Computed values

ωB97M-V//ωB97X-D3(BJ) run on gaseous Co(NMe3), name: (trimethylamine)cobalt (remark: not checked against measurements) finished: EA (adiabatic, anion made up of loosely associated fragments) = 0.19 eV
HSE06-D3(BJ) run on β-Si3N4(0001) functionalized with NH2 at 6.0/nm² and NH at 6.0/nm², band of the antisymmetric N-H stretch of hydrogen-bonded NH2 bonded to Si (one mode per cell) at the reacting site after the step N-H* + RuCp2 → N-Ru(C5H5)* + CpH, 1.5 nm² cell (remark: the product may have lower forms) finished: average interatomic distance in the bonds that stretch = 1.009 angstrom
RPBE+D4 run on Al in place of Ni at the Pnma NiSi(010)–2L graphene coincidence interface, one solute atom per 1.13 nm², matched at 4:21 surface cells, rotated by 12.6°, graphene strained by 2.4% and 1% (remark: not checked against measurements; an idealized interface, with no sites tried inside the graphene) finished: ΔE_seg for the lowest-energy segregation site, bulk NiSi substitutional reference (negative = attractive) = -2.04 eV
rev-vdW-DF2 run on hydroxylated rutile SnO2(110), with 4.7 terminal OH and 4.7 bridging OH per nm², ordered monolayer of the silanetriol C18H40O3Si (O-H* + R-Si(OH)3 → O-Si(OH)2R* + H2O, R = octadecyl), 4.66 molecules per nm², 2 per cell (remark: sensitive to the slab's thickness; the silanes aren't cross-linked) finished: number of gauche torsions along the tails, N_g = 0 per cell, average number of bonds formed with the substrate = 1 per molecule, average Si–O bond length (molecule–surface) = 1.65 angstrom
LDA run on barium-doped Hf0.75Zr0.25O2, antipolar orthorhombic phase (Pbca), 3.12% of cation sites doped, 1.56% of oxygen sites vacant as compensation, stress-free, one quasi-random Hf23Zr8BaO63 cell (remark: not checked against measurements) finished: energy referenced to the polar Pca21 structure = -18.3 meV per formula unit
HSE06 run on 3C-gallium(III) phosphide, As-on-Ga substitution, charge -1, spin 1/2, about C3v symmetry, nucleus: As with 3 P at 2.40 to 2.42 Å, part of the defect and with the most spin (remark: the isotropic part lacks core polarization; in a test radical the isotropic part was over 25% off the all-electron value) finished: ⁷⁵As principal hyperfine coupling constant of smallest magnitude = 1504 MHz, arsenic-75 hyperfine tensor eigenvalue with the middle absolute value = 1504 MHz, ⁷⁵As hyperfine principal component A_zz (largest in magnitude) = 1846 MHz
DD-PBE0 on HSE06 geometries run on rutile germanium oxide, defect pair of a F-on-O substitution and an As-on-Ge substitution, charge +1, spin 1/2, about Cs symmetry, nucleus: Ge with 6 O at 1.84 to 1.93 Å, 2.84 Å from the atom with the most spin (remark: this charge is never the stable one; the isotropic part lacks core polarization) finished: ⁷³Ge Fermi contact hyperfine interaction = -14.6 MHz, uniaxial part (A∥ − A_iso)/2 of the Ge-73 hyperfine tensor = -0.14 MHz
r²SCAN on r²SCAN+rVV10 geometries run on substrate-free cubic CeO2 film (Fm-3m fluorite phase, (100) orientation, 6 cation layers), at +2% biaxial strain, bare (remark: not checked against measurements) finished: surface energy (mean of both faces, relative to the equally strained crystal) = 1.65 J m⁻², energy relative to the bulk cubic (fluorite, Fm-3m) phase without strain = 554.5 meV per cation, energy of the equally strained crystal that it was cut from relative to the bulk cubic (fluorite, Fm-3m) phase without strain = 29.8 meV per cation, absolute vacuum-level difference between the two surfaces = 0.00 eV
DD-PBE0 on HSE06 geometries run on baddeleyite-type hafnium dioxide, defect pair of a Si-on-Hf substitution and a Nb-on-Hf substitution, charge -1, spin 1, about C1 symmetry, nucleus: O with 1 Si at 1.86 Å, 2 Hf at 2.23 to 2.36 Å and 1 Nb at 2.24 Å, 2.24 Å from the atom with the most spin finished: ¹⁷O hyperfine coupling (A_xx + A_yy + A_zz)/3 = -1.37 MHz, anisotropic ¹⁷O hyperfine coupling constant b (A∥ = a + 2b) = 1.39 MHz, ¹⁷O nuclear quadrupole coupling e²Qq/h = -4.06 MHz, integrated spin magnetization in the atom's Voronoi volume = 0.048 electrons
r²SCAN+rVV10 on rev-vdW-DF2 geometries run on uncoated GaN(10-10) substrate, ordered monolayer of the thiol C4H10S (R-SH → RS* + H*, R = butyl, H* on a surface anion) (remark: this kind of calculation missed its lab check) finished: SAM packing density with the lowest energy per adsorbate (2.43 vs 3.04 vs 4.06) = 3.04 molecules/nm²
PBEsol run on Ru diffusion along the Σ11 (113)[1-10] symmetric tilt grain boundary in fcc Cu (remark: the same calculation in r2SCAN missed its lab check) finished: solute segregation energy from the preferred site in bulk copper (negative for binding) = 0.00 eV
r²SCAN run on cubic yttrium(III) oxide in Ia-3, #206, Ti-on-Y substitution, on the Y site with 6 O neighbours at a mean 2.28 Å, net spin 1 μB at charge +2 and 0 μB at charge +1, in a metastable form at charge +1 (remark: one charge would lose its carrier to a band; the host also self-traps holes; such energies were too low in their lab check) finished: vertical valence-band-to-defect transition energy, initial charge +2 = 0.79 eV
r²SCAN run on zinc-blende cadmium(II) telluride, Ni-on-Cd substitution, net spin 2 μB at charge 0 and 1 μB at charge -1 (remark: such values missed their lab check) finished: spectral width of the emission at T = 0 K (h⁺ capture, initial q = -1) = 0.10 eV
HSE06 run on C-type dysprosium(III) oxide, Ca-on-Dy substitution, on the 8a site with 6 O neighbours at a mean 2.28 Å finished: off-center displacement of Ca (charge state +1) = 0.10 angstrom
RPBE run on Si2N• center near the Si3N4/Si(001) interface, 1.6 Å into the amorphous Si3N4 from interface 1, total charge 0, reaction: N-H → bare N + H in a nearby bond (remark: one path at one site in one model; the bonds that change differ from those named; not checked against measurements) finished: forward activation energy = 2.14 eV
HSE06 run on Zn substituting for Si near the a-SiO2/a-InGaZnO4 interface, 0.8 Å into the amorphous SiO2 from interface 2, at a site bonded to 4 O (remark: one site in one model; shallow levels aren't counted; includes a wider rearrangement of the stack) finished: q(E_F = E_VBM), a-InGaZnO4 = 0.00 e, thermodynamically stable charge state for E_F at the a-InGaZnO4 CBM = -2 e